formula	space group	functional	result
BaZnCr₂O₈	#148	r2SCAN meta-GGA	barium phonon band centre 81 cm^-1; zinc phonon band centre 160 cm^-1; chromium phonon band centre 452 cm^-1; oxygen phonon band centre 440 cm^-1
LaZnAl₁₁O₁₉	#186	r2SCAN meta-GGA	lanthanum phonon band centre 116 cm^-1; zinc phonon band centre 216 cm^-1; aluminum phonon band centre 443 cm^-1; oxygen phonon band centre 524 cm^-1